{"formula": "Si(100)-(2×1), with one H on each dimer atom, carrying the product of RuO4 → RuO3* + O* (with further changes of bonds, opening one of the surface's Si-Si bonds, with one of its O inserted into a bond of the surface)", "case": "reaction RuO(μ-O)2* + H2 → RuH(OH)(μ-O)2*, slab cell with a surface area of 1.18 nm²", "xc": "r²SCAN+rVV10", "remark": "not checked against measurements; other bonds change too; the precursor's own reaction is doubtful; the reference surface relaxed to a lower form; the surface rearranged as it relaxed", "energy of the adsorbed products relative to the separated reactants [eV]": -1.37}
{"formula": "amorphous HfO2 film surface with an areal OH density of 6.7/nm²", "case": "reaction OH* + OctPO3H2 → C8H18O3P* + H2O (with further changes of bonds; OctPO3H2 = octylphosphonic acid), slab cell with a surface area of 2.39 nm²", "xc": "r²SCAN+rVV10", "remark": "not checked against measurements; one patch of a glass that a learned potential made; the gaseous product is hardly bound there", "energy of the adsorbed products relative to the separated reactants [eV]": -2.33}
{"formula": "bare Cu(100) slab", "case": "reaction C5H14NSi* → CH2* + C4H12NSi* at a full inhibitor layer of (dimethylamino)trimethylsilane (bound by SiMe3(NMe2) → SiC5H14N* + ½ H2; 2.0 per nm²), slab cell with a surface area of 1.01 nm²", "xc": "RPBE//r²SCAN+rVV10", "remark": "r2SCAN+rVV10 missed its lab check on layers' densities and losses; the products may lie far above their lowest places", "ΔE_rxn to the adsorbed products [eV]": 1.21}
{"formula": "amorphous Si3N4, surface groups: 4.3 NH2/nm² + 4.3 NH/nm²", "case": "reaction [C2H5S2]* + Ru(tmm)(CO)3 → [C2H5S2]Ru(tmm)(CO)2* + CO (Ru(tmm)(CO)3 = tricarbonyl(trimethylenemethane)ruthenium) at a full inhibitor layer of 1,2-ethanedithiol (bound by ethanedithiol + NH2* → C2H5S2* + NH3; 3.4 per nm²), slab cell with a surface area of 1.16 nm²", "xc": "HSE06-D3(BJ)//r²SCAN+rVV10", "remark": "not checked against measurements; its edge-sharing tetrahedra may be unusually reactive; one patch of a glass that a learned potential made; the reference layer relaxed to a lower form; the slab has a lower form", "energy of the adsorbed products relative to the separated reactants [eV]": 0.06, "reaction energy including product desorption, relative to the separated reactants [eV]": 0.28}
{"formula": "TiN(111), with a full layer of O in the places of the next N, and H on one O in three, carrying the product of O-H* + RuCpEt(CO)2 → O-RuEt(CO)2* + CpH", "case": "reaction RuEt(CO)2* + H2 → RuH(CO)2* + C2H6, slab cell with a surface area of 0.93 nm²", "xc": "RPBE//r²SCAN+rVV10", "remark": "not checked against measurements; the precursor's own reaction is doubtful", "energy of the adsorbed products relative to the separated reactants [eV]": 0.96, "reaction energy including product desorption, relative to the separated reactants [eV]": 0.42, "ΔE_des (gaseous product) [eV]": -0.54}
{"formula": "hydroxylated (0001) face of hexagonal wurtzite ZnO with OH in bridging positions at 5.6 groups per nm²", "case": "reaction [C6H6N]* + HfCl4 → Cl* + [C6H6N]HfCl3 at a full inhibitor layer of aniline (bound by aniline + OH* → C6H6N* + H2O; 4.9 per nm²), less one molecule per cell,, slab cell with a surface area of 1.44 nm²", "xc": "optB88-vdW//r²SCAN+rVV10", "remark": "not checked against measurements; the polar slab has an unscreened field", "reaction energy including product desorption, relative to the separated reactants [eV]": 0.62}
{"formula": "amorphous SiO2 film surface with an areal OH density of 4.1/nm²", "case": "reaction O-[C3H9Si]* + NiCp2 → O-Ni(C5H5)* + [C3H9Si]C5H5 (NiCp2 = bis(cyclopentadienyl)nickel) at a full inhibitor layer of (dimethylamino)trimethylsilane (bound by SiMe3(NMe2) + H* → SiC3H9* + C2H7N; 2.8 per nm²), less one molecule per cell,, slab cell with a surface area of 1.45 nm²", "xc": "rev-vdW-DF2//r²SCAN+rVV10", "remark": "not checked against measurements; includes a rearrangement of the surface; one patch of a glass that a learned potential made; the slab has a lower form", "reaction energy including product desorption, relative to the separated reactants [eV]": 1.80}
{"formula": "hydroxylated monoclinic ZrO2(-111) (4.5 bridging OH per nm²) bearing the product of O-H* + MoOF4 → O-MoOF3* + HF", "case": "reaction MoOF3* + H2 → MoHOF2* + HF, slab cell with a surface area of 1.33 nm²", "xc": "ωB97M-V//r²SCAN+rVV10", "remark": "not checked against measurements", "energy of the adsorbed products relative to the separated reactants [eV]": 0.92, "reaction energy including product desorption, relative to the separated reactants [eV]": 1.35, "ΔE_des (gaseous product) [eV]": 0.42}
{"formula": "Mo native oxide, modeled as a-MoO3 with 4.1 OH/nm²", "case": "reaction O-H* + Ru(PhEt)(Et-chd) → O-Ru(Et-chd)(PhEt·H)* (Ru(PhEt)(Et-chd) = (1-ethyl-1,4-cyclohexadiene)(ethylbenzene)ruthenium), slab cell with a surface area of 1.46 nm²", "xc": "r²SCAN+rVV10", "remark": "not checked against measurements; one patch of a glass that a learned potential made", "energy of the adsorbed products relative to the separated reactants [eV]": -1.43}
{"formula": "Si0.5Ge0.5(100):OH,H with OH on Si and H on Ge in each dimer, alternating sides along the row", "case": "reaction Ru(tmm)(CO)3 → Ru(tmm)(CO)2* + CO (Ru(tmm)(CO)3 = tricarbonyl(trimethylenemethane)ruthenium), slab cell with a surface area of 1.22 nm²", "xc": "ωB97M-V//r²SCAN+rVV10", "remark": "not checked against measurements; one random arrangement of the alloy", "energy of the adsorbed products relative to the separated reactants [eV]": 0.36, "reaction energy including product desorption, relative to the separated reactants [eV]": 0.63, "ΔE_des (gaseous product) [eV]": 0.27}
{"formula": "bare Mo(110) slab", "case": "reaction Ru(acac)2(CO)2 → Ru(acac)(CO)2* + acac* (Ru(acac)2(CO)2 = bis(acetylacetonato)dicarbonylruthenium), slab cell with a surface area of 1.54 nm²", "xc": "rev-vdW-DF2//r²SCAN+rVV10", "remark": "not checked against measurements; a structure isn't fully relaxed", "energy of the adsorbed products relative to the separated reactants [eV]": -5.71}
{"formula": "bare Pt(111) slab", "case": "reaction Hf(OiPr)4 → Hf(OiPr)3* + OiPr* (Hf(OiPr)4 = tetraisopropoxohafnium), slab cell with a surface area of 1.67 nm²", "xc": "rev-vdW-DF2//r²SCAN+rVV10", "remark": "not checked against measurements; its electronic state is in doubt", "energy of the adsorbed products relative to the separated reactants [eV]": -1.60}
{"formula": "bare Ru(0001) slab", "case": "reaction NiCp2 → C10H9Ni* + H* (by C-H scission; NiCp2 = bis(cyclopentadienyl)nickel) at a full inhibitor layer of aniline (bound by aniline → C6H6N* + ½ H2; 1.9 per nm²), less one molecule per cell,, slab cell with a surface area of 1.57 nm²", "xc": "rev-vdW-DF2//r²SCAN+rVV10", "remark": "not checked against measurements", "energy of the adsorbed products relative to the separated reactants [eV]": -3.53}
{"formula": "bare W(110)", "case": "reaction [C4H7O]* + Mo(cht)(CO)3 → [C4H7O]Mo(cht)(CO)2* + CO (Mo(cht)(CO)3 = tricarbonyl(cycloheptatriene)molybdenum) at a full inhibitor layer of butanal (bound by butanal → C4H7O* + ½ H2; 4.0 per nm²), less one molecule per cell,, 1.48 nm² cell", "xc": "r²SCAN+rVV10", "remark": "not checked against measurements; a spectator ligand has slipped on or left its metal", "energy of the adsorbed products relative to the separated reactants [eV]": -1.45}
{"formula": "adsorbate-free amorphous Al2O3", "case": "reaction Ru(tmm)(CO)3 → Ru(tmm)(CO)2* + CO (Ru(tmm)(CO)3 = tricarbonyl(trimethylenemethane)ruthenium) at a full inhibitor layer of aniline (bound by aniline → C6H6N* + H*; 2.7 per nm²), slab cell with a surface area of 1.11 nm²", "xc": "ωB97M-V//r²SCAN+rVV10", "remark": "not checked against measurements; one patch of a glass that a learned potential made", "energy of the adsorbed products relative to the separated reactants [eV]": 1.32, "reaction energy including product desorption, relative to the separated reactants [eV]": 1.16}
{"formula": "wurtzite CoO(0001) with 5.7 bridging OH per nm² (a model of cobalt's native oxide)", "case": "reaction [C2H5O]* + Hf(NMe2)4 → NMe2* + [C2H5O]Hf(NMe2)3 (Hf(NMe2)4 = tetrakis(dimethylamido)hafnium) at a full inhibitor layer of ethanol (bound by EtOH + OH* → C2H5O* + H2O; 5.7 per nm²), 1.40 nm² cell", "xc": "r²SCAN+rVV10", "remark": "not checked against measurements; other bonds change too", "energy of the adsorbed products relative to the separated reactants [eV]": -0.18, "reaction energy including product desorption, relative to the separated reactants [eV]": 0.42}
{"formula": "amorphous Ta2O5 film surface with an areal OH density of 4.7/nm²", "case": "reaction MoCp2H2 → MoH(C5H5)2* + H* (MoCp2H2 = bis(cyclopentadienyl)dihydridomolybdenum), slab cell with a surface area of 1.27 nm²", "xc": "optB88-vdW//r²SCAN+rVV10", "remark": "not checked against measurements; one patch of a glass that a learned potential made; the slab has a lower form", "energy of the adsorbed products relative to the separated reactants [eV]": -0.40}
{"formula": "clean NiAl(110)", "case": "reaction HfCp(NMe2)3 → C11H22HfN3* + H* (by C-H scission; HfCp(NMe2)3 = (cyclopentadienyl)tris(dimethylamido)hafnium), slab cell with a surface area of 0.92 nm²", "xc": "RPBE//r²SCAN+rVV10", "remark": "not checked against measurements", "reaction energy to the adsorbed products relative to the separated reactants (annealed surface) [eV]": 1.49}
{"formula": "bare Co(0001) slab", "case": "reaction MoCl5 → MoCl4* + Cl* at a full inhibitor layer of butanal (bound by butanal → C4H7O* + ½ H2; 6.1 per nm²), less one molecule per cell,, slab cell with a surface area of 1.47 nm²", "xc": "r²SCAN+rVV10", "remark": "not checked against measurements; its electronic state is in doubt; the inhibitors move aside, over an unknown barrier; the reference layer relaxed to a lower form", "energy of the adsorbed products relative to the separated reactants [eV]": -0.81}
{"formula": "bare Rh(111) slab", "case": "reaction SiMe3(NMe2) → SiMe3* + NMe2* (SiMe3(NMe2) = (dimethylamino)trimethylsilane), slab cell with a surface area of 0.99 nm²", "xc": "RPBE//r²SCAN+rVV10", "remark": "not checked against measurements; its electronic state is in doubt; r2SCAN+rVV10's magnetism here may be an artefact", "energy of the adsorbed products relative to the separated reactants [eV]": 0.45}
{"formula": "bare NiSi(010) surface, indexed in Pnma with b as the shortest axis", "case": "reaction Ru(EtCp)2 → C14H17Ru* + H* (by C-H scission; Ru(EtCp)2 = bis(ethylcyclopentadienyl)ruthenium) at a full inhibitor layer of aniline (bound by aniline → C6H6N* + H*; 2.7 per nm²), slab cell with a surface area of 1.13 nm²", "xc": "optB88-vdW//r²SCAN+rVV10", "remark": "not checked against measurements; the slab has a lower form", "energy of the adsorbed products relative to the separated reactants [eV]": -0.81}